DFT results

At the PBE level, orthorhombic ordered Ta5Ge1.5Si1.5 in Fmm2, No. 42 shows a formation energy per atom of -0.46 eV per atom.
According to PBE+D3, monoclinic ordered CGe0.5Si0.5 in C2/m, No. 12 (at p = 6 GPa) has a calculated E_gap of 0.00 eV.